chlorinated monoclinic HfO2(-111), with 9.2 Cl per nm², ligand transfer Cl* + HI → I* + HCl, which hands I to a top Hf atom (originally bonded to 4 O and 3 Cl), 1.31 nm² cell
functional: ωB97M-V//r2SCAN+rVV10
remark: not checked against measurements; a far lower form of the product probably exists; includes the strain of a crowded layer; the product has a lower form
E_rxn, isolated reactants to isolated products: 1.79 eV
desorption energy (E_des) of the gas-phase product: 0.67 eV

amorphous phase of In-Ga-Zn-O with 2:1:3 cation stoichiometry, Zn atom (bonded to 4 O; 3.72 Å from the defect) at interstitial H (charge +1; as a hydroxyl; nearest metals Zn at 2.2 Å, Zn at 2.4 Å, Zn at 2.4 Å, Zn at 2.5 Å and Zn at 3.2 Å)
functional: LAK on r2SCAN geometries
remark: such values missed their lab check; a learned potential made the glass; includes a lasting rearrangement of the glass
⁶⁷Zn quadrupole coupling constant (C_Q): 22.4 MHz